Calculated properties

Task: estimate the PBEsol on r²SCAN geometries result for vacancy-mediated migration of Cu in Al$_2$Au (Fm$\bar{3}$m) (on the Al sublattice, in a pair with one Al vacancy) (remark: not checked against measurements).
Answer: solute–vacancy binding energy (positive = attractive) 0.05 eV